Calculated properties

Compound, Space group, Case, Method, Remark, Result
monoclinic ZrO2, P21/c, "Se on O's site, on the O site with 4 Zr neighbours at a mean 2.21 Å, net spin 0 μB at charge +4 and 1 μB at charge +3, in a metastable form at charge +3", r²SCAN + one-dimensional multiphonon theory with HSE06 coupling, "it has rearranged away from the named sites; one charge is never the lowest (negative U); the carrier changes its orbital on the way; from an extrapolated curve; near or past the s-wave limit, so it only shows fast capture; such values missed their lab check badly, and real capture can be far faster", "σn (direct multiphonon, 300 K, q = +4) 1.1e-13 cm²"
β-Ga2O3, C2/m, "Co_Ga defect, on the Ga site with 6 O neighbours at a mean 2.00 Å, net spin 2 μB at charge 0 and 3 μB at charge -1, in a metastable form at charge 0", HISS + one-dimensional multiphonon theory with HSE06 coupling, "a lower electronic state was found; other routes probably dominate; depends on where the coupling is taken; such values missed their lab check badly, and real capture can be far faster", "σn (direct multiphonon, 300 K, q = 0) 2.2e-21 cm²"
Si, -, "S_Si–S_Si center, net spin 1 μB at charge +1 and 0 μB at charge 0", r²SCAN + one-dimensional multiphonon theory with HSE06 coupling, "depends on the cell's size; from an extrapolated curve; other routes probably dominate; such values missed their lab check badly, and real capture can be far faster", "σn (direct multiphonon, 300 K, q = +1) 5.5e-15 cm²"
GaAs (gallium arsenide), -, "O_As defect, net spin 1 μB at charge 0 and 0 μB at charge -1", r²SCAN + one-dimensional multiphonon theory with HSE06 coupling, "one charge is never the lowest (negative U); one vibration describes it poorly; from an extrapolated curve; such values missed their lab check badly, and real capture can be far faster", "direct multiphonon-emission cross section for valence-band hole capture at 300 K, q = -1 1.6e-14 cm²"
4H-SiC, P63mc, "Si on C's site next to a vacancy of C, on the hexagonal site of C and the quasi-cubic site of C, net spin 0 μB at charge 0 and 1 μB at charge -1", r²SCAN + one-dimensional multiphonon theory with HSE06 coupling, "such values missed their lab check badly, and real capture can be far faster", "σn (direct multiphonon, 300 K, q = 0) 2.7e-16 cm²"
beta-Si3N4, -, "O_N–O_i center, on the N site with 3 Si neighbours at a mean 1.74 Å, net spin 1 μB at charge -2 and 0 μB at charge -3", HISS + one-dimensional multiphonon theory with HSE06 coupling, "one charge is never the lowest (negative U); one vibration describes it poorly; the repulsion is overstated; depends on where the coupling is taken; such values missed their lab check badly, and real capture can be far faster", "σn (direct multiphonon, 300 K, q = -2) 6.4e-24 cm²"
tetragonal rutile SnO2, -, "In_Sn defect, net spin 2 μB at charge +1 and 1 μB at charge 0", HISS + one-dimensional multiphonon theory with HSE06 coupling, "other routes probably dominate; such values missed their lab check badly, and real capture can be far faster", "σn (direct multiphonon, 300 K, q = +1) 2.3e-24 cm²"
wurtzite GaN, P63mc, "Li on Ga's site next to Sc on Ga's site, net spin 1 μB at charge -1 and 0 μB at charge -2", DD-r²SCAN + one-dimensional multiphonon theory with HSE06 coupling, "other routes probably dominate; depends on where the coupling is taken; such values missed their lab check badly, and real capture can be far faster", "σn (direct multiphonon, 300 K, q = -1) 1.3e-24 cm²"
rutile TiO2, P42/mnm, "W on Ti's site, net spin 1 μB at charge +1 and 2 μB at charge 0", HISS + one-dimensional multiphonon theory with HSE06 coupling, "depends on the cell's size; from an extrapolated curve; other routes probably dominate; such values missed their lab check badly, and real capture can be far faster", "σn (direct multiphonon, 300 K, q = +1) 8.1e-16 cm²"
monoclinic InGaZnO4 (indium gallium zinc oxide), P2/m, "Al_Ga–O_i center, with its cations ordered, net spin 1 μB at charge +1 and 0 μB at charge 0", DD-r²SCAN + one-dimensional multiphonon theory with HSE06 coupling, "from an extrapolated curve; such values missed their lab check badly, and real capture can be far faster", "direct multiphonon-emission cross section for valence-band hole capture at 300 K, q = 0 1.1e-15 cm²"
2H-WS2, P6_3/mmc, "C_S defect, net spin 0 μB at charge 0 and 1 μB at charge -1", DD-r²SCAN + one-dimensional multiphonon theory with HSE06 coupling, "from an extrapolated curve; other routes probably dominate; such values missed their lab check badly, and real capture can be far faster", "direct multiphonon-emission cross section for valence-band hole capture at 300 K, q = -1 1e-17 cm²"
α-quartz SiO2, P3221, "F on O's site next to interstitial H, net spin 1 μB at charge +1 and 0 μB at charge 0", DD-r²SCAN + one-dimensional multiphonon theory with HSE06 coupling, "one charge is never the lowest (negative U); one vibration describes it poorly; from an extrapolated curve; other routes probably dominate; such values missed their lab check badly, and real capture can be far faster", "direct multiphonon-emission cross section for valence-band hole capture at 300 K, q = 0 3.1e-16 cm²"
zinc-blende ZnS, F-43m, "Ge on Zn's site, net spin 1 μB at charge +1 and 0 μB at charge 0", DD-r²SCAN + one-dimensional multiphonon theory with HSE06 coupling, "from an extrapolated curve; other routes probably dominate; such values missed their lab check badly, and real capture can be far faster", "σn (direct multiphonon, 300 K, q = +1) 3.7e-20 cm²"
ferroelectric orthorhombic HfO2, -, "Sr_Hf defect, net spin 1 μB at charge -1 and 0 μB at charge -2", HSE06 + one-dimensional multiphonon theory, "one charge is never the lowest (negative U); from an extrapolated curve; near or past the s-wave limit, so it only shows fast capture; such values missed their lab check badly, and real capture can be far faster", "direct multiphonon-emission cross section for valence-band hole capture at 300 K, q = -2 1.5e-13 cm²; direct multiphonon-emission cross section for valence-band hole capture at 150 K, q = -2 3.4e-13 cm²; direct multiphonon-emission cross section for valence-band hole capture at 450 K, q = -2 8.8e-14 cm²; hole capture coefficient Cp at 300 K by direct multiphonon capture, initial charge state -2 9.4e-07 cm³/s; Ea of the hole-capture cross-section σp(T) around 300 K (initial charge state q = -2) -0.03 eV"
α-quartz GeO2, -, "Mg_Ge defect, net spin 1 μB at charge +1 and 0 μB at charge 0", HSE06 + one-dimensional multiphonon theory, "it has rearranged away from the named sites; the same atoms are lower as another defect; the carrier moves to other atoms on the way, and a lower barrier may exist; such values missed their lab check badly, and real capture can be far faster", "direct multiphonon-emission cross section for valence-band hole capture at 300 K, q = 0 2.1e-16 cm²; direct multiphonon-emission cross section for valence-band hole capture at 150 K, q = 0 2.3e-16 cm²; direct multiphonon-emission cross section for valence-band hole capture at 450 K, q = 0 2.3e-16 cm²; hole capture coefficient Cp at 300 K by direct multiphonon capture, initial charge state 0 7.7e-10 cm³/s; Ea of the hole-capture cross-section σp(T) around 300 K (initial charge state q = 0) 0.00 eV"
ordered Hf0.5Zr0.5O2, Pc, "Mg_Hf–H_i center, net spin 1 μB at charge 0 and 0 μB at charge -1, in a metastable form at charge 0", DD-r²SCAN + one-dimensional multiphonon theory with HSE06 coupling, "one charge is never the lowest (negative U); the host also self-traps holes; from an extrapolated curve; near or past the s-wave limit, so it only shows fast capture; such values missed their lab check badly, and real capture can be far faster", "direct multiphonon-emission cross section for valence-band hole capture at 300 K, q = -1 6.2e-13 cm²"
Si2N2O, Cmc21, "Cr on Si's site, net spin 2 μB at charge 0 and 3 μB at charge -1", HSE06 + one-dimensional multiphonon theory, "other routes probably dominate; such values missed their lab check badly, and real capture can be far faster", "direct multiphonon-emission cross section for valence-band hole capture at 300 K, q = -1 2.8e-22 cm²; direct multiphonon-emission cross section for valence-band hole capture at 150 K, q = -1 1.3e-22 cm²; direct multiphonon-emission cross section for valence-band hole capture at 450 K, q = -1 1.2e-21 cm²; hole capture coefficient Cp at 300 K by direct multiphonon capture, initial charge state -1 2.2e-15 cm³/s; Ea of the hole-capture cross-section σp(T) around 300 K (initial charge state q = -1) 0.07 eV"
cubic Sc2O3, Ia-3, "vacancy of Sc, on the Sc site with 6 O neighbours at a mean 2.12 Å, net spin 0 μB at charge -1 and 1 μB at charge -2, in a metastable form at charge -2", r²SCAN + one-dimensional multiphonon theory with HSE06 coupling, "one charge is never the lowest (negative U); the carrier changes its orbital on the way; one vibration describes it poorly; from an extrapolated curve; such values missed their lab check badly, and real capture can be far faster", "σn (direct multiphonon, 300 K, q = -1) 6.3e-20 cm²"
tetragonal SrTiO3, I4/mcm, "Pt_Ti defect, net spin 0 μB at charge 0 and 1 μB at charge -1", DD-r²SCAN + one-dimensional multiphonon theory with HSE06 coupling, "depends on the cell's size; may include a distortion of the host itself; from an extrapolated curve; such values missed their lab check badly, and real capture can be far faster", "σn (direct multiphonon, 300 K, q = 0) 5.6e-19 cm²"
ZnSe (zinc selenide), -, "Cr_Zn defect, net spin 3 μB at charge +1 and 4 μB at charge 0", HISS + one-dimensional multiphonon theory with HSE06 coupling, "such values missed their lab check badly, and real capture can be far faster", "direct multiphonon-emission cross section for valence-band hole capture at 300 K, q = 0 1.2e-14 cm²"
c-In2O3, -, "Se_O defect, net spin 0 μB at charge +6 and 1 μB at charge +5", HSE06 + one-dimensional multiphonon theory, "it has rearranged away from the named sites; one charge is never the lowest (negative U); an unsure charge correction; one vibration describes it poorly; from an extrapolated curve; near or past the s-wave limit, so it only shows fast capture; such values missed their lab check badly, and real capture can be far faster", "σn (direct multiphonon, 300 K, q = +6) 1.1e-13 cm²; σn (direct multiphonon, 150 K, q = +6) 1.3e-13 cm²; σn (direct multiphonon, 450 K, q = +6) 1e-13 cm²; Cn (300 K, direct multiphonon capture, defect charge q = +6 before capture) 2.7e-06 cm³/s; activation energy of the electron capture cross-section near 300 K, charge state +6 0.00 eV"
α-Al2O3, R-3c, "As on O's site, net spin 0 μB at charge +1 and 1 μB at charge 0", HSE06 + one-dimensional multiphonon theory, "a lower electronic state was found; one vibration describes it poorly; other routes probably dominate; depends on where the coupling is taken; such values missed their lab check badly, and real capture can be far faster", "σn (direct multiphonon, 300 K, q = +1) 4.1e-19 cm²; σn (direct multiphonon, 150 K, q = +1) 1.9e-19 cm²; σn (direct multiphonon, 450 K, q = +1) 1.2e-18 cm²; Cn (300 K, direct multiphonon capture, defect charge q = +1 before capture) 7.7e-12 cm³/s; activation energy of the electron capture cross-section near 300 K, charge state +1 0.05 eV"
BN, F-43m, "N on B's site, net spin 0 μB at charge 0 and 1 μB at charge -1", HSE06 + one-dimensional multiphonon theory, "a lower electronic state was found; such values missed their lab check badly, and real capture can be far faster", "σn (direct multiphonon, 300 K, q = 0) 1.6e-18 cm²; σn (direct multiphonon, 150 K, q = 0) 9.5e-19 cm²; σn (direct multiphonon, 450 K, q = 0) 5.3e-18 cm²; Cn (300 K, direct multiphonon capture, defect charge q = 0 before capture) 2.9e-11 cm³/s; activation energy of the electron capture cross-section near 300 K, charge state 0 0.06 eV"
zinc-blende AlAs, F-43m, "vanadium (V, which isn't a vacancy) on Al's site, net spin 2 μB at charge 0 and 3 μB at charge -1", r²SCAN + one-dimensional multiphonon theory with HSE06 coupling, "from an extrapolated curve; such values missed their lab check badly, and real capture can be far faster", "σn (direct multiphonon, 300 K, q = 0) 8.9e-15 cm²"